- product complex for the gas-phase ligand-exchange reaction Ta(CH<sub>3</sub>)<sub>4</sub>Cl + Al(CH<sub>3</sub>)<sub>3</sub> → Ta(CH<sub>3</sub>)<sub>5</sub> + Al(CH<sub>3</sub>)<sub>2</sub>Cl, singlet: PW6B95-D3(BJ)//ωB97X-D3(BJ) (remark: not checked against measurements) H(298 K) − ΣH(free reactants, 298 K) -49.3 kJ mol⁻¹
- gas-phase ZrF<sub>4</sub> + SiF<sub>2</sub> → Zr(SiF<sub>3</sub>)F<sub>3</sub> insertion intermediate, singlet, with both the old and the new bonds: ωB97M-V//ωB97X-D3(BJ) (remark: not checked against measurements) H(298 K) − ΣH(free reactants, 298 K) -82.8 kJ mol⁻¹
- gas-phase adduct of Ta(NH<sub>2</sub>)<sub>3</sub>Cl<sub>2</sub> with NH<sub>3</sub> preceding protonolysis to Ta(NH<sub>2</sub>)<sub>4</sub>Cl and HCl, singlet: PBE0-D3(BJ)//ωB97X-D3(BJ) (remark: not checked against measurements) H(298 K) − ΣH(free reactants, 298 K) -78.2 kJ mol⁻¹
- reactant complex of the gas-phase protolysis Ir(EtCp)(CO)2 + HCOOH → Ir(HCOO)(CO)2 + EtCpH, singlet; EtCpH: 1-ethylcyclopentadiene: ωB97M-V//ωB97X-D3(BJ) (remark: not checked against measurements) H(298 K) − ΣH(free reactants, 298 K) -36.0 kJ mol⁻¹
- product complex of the gas-phase protolysis Mo((CH3)3CN)2(N(CH3)2)2 + CH3CH(CH3)OH → Mo(CH3CH(CH3)O)((CH3)3CN)2(N(CH3)2) + HN(CH3)2, singlet: PW6B95-D3(BJ)//ωB97X-D3(BJ) (remark: not checked against measurements) H(298 K) − ΣH(free reactants, 298 K) -69.9 kJ mol⁻¹
- an intermediate of the gas-phase ligand exchange ReF6 + AlH(CH3)2 → ReHF5 + Al(CH3)2F, doublet, with both the old and the new bonds: PBE0-D3(BJ)//ωB97X-D3(BJ) (remark: not checked against measurements; strong spin-orbit coupling is left out) H(298 K) − ΣH(free reactants, 298 K) -135.7 kJ mol⁻¹
- product complex of the gas-phase abstraction Ti(CH3CH(CH3)O)4 + OH → Ti(CH3CH(CH2)O)(CH3CH(CH3)O)3 + H2O, doublet: ωB97M-V//ωB97X-D3(BJ) (remark: not checked against measurements) H(298 K) − ΣH(free reactants, 298 K) -87.0 kJ mol⁻¹
- product complex for the gas-phase ligand-exchange reaction TaH<sub>3</sub>I<sub>2</sub> + SiH<sub>4</sub> → TaH<sub>4</sub>I + SiH<sub>3</sub>I, singlet: PW6B95-D3(BJ)//ωB97X-D3(BJ) (remark: not checked against measurements) H(298 K) − ΣH(free reactants, 298 K) 27.3 kJ mol⁻¹
- intermediate of the gas-phase protolysis Pt(CH3)3Cp + HBr → Pt(CH3)2CpBr + CH4, singlet, whose only reacting bonds are the old Pt-C and the new H-C: ωB97M-V//ωB97X-D3(BJ) (remark: not checked against measurements) H(298 K) − ΣH(free reactants, 298 K) 96.9 kJ mol⁻¹
- pre-reactive complex for gas-phase ligand exchange between Rh(CH<sub>2</sub>CHCH<sub>2</sub>)(CO)<sub>2</sub> and In(CH<sub>3</sub>)<sub>3</sub> to form Rh(CH<sub>3</sub>)(CO)<sub>2</sub> and In(CH<sub>2</sub>CHCH<sub>2</sub>)(CH<sub>3</sub>)<sub>2</sub>, singlet: PBE0-D3(BJ)//ωB97X-D3(BJ) (remark: not checked against measurements) H(298 K) − ΣH(free reactants, 298 K) -46.1 kJ mol⁻¹
- the reactant complex of the gas-phase protolysis Sn(CH3O)2(CH3)2 + CH3OH → Sn(CH3O)3(CH3) + CH4, singlet: PBE0-D3(BJ)//ωB97X-D3(BJ) (remark: not checked against measurements) H(298 K) − ΣH(free reactants, 298 K) -36.2 kJ mol⁻¹
- the reactant complex of the gas-phase abstraction Nb(CH3O)5 + Cl → Nb(CH3O)4(HCHO) + HCl, doublet: r²SCAN-D4//ωB97X-D3(BJ) (remark: not checked against measurements) H(298 K) − ΣH(free reactants, 298 K) -113.5 kJ mol⁻¹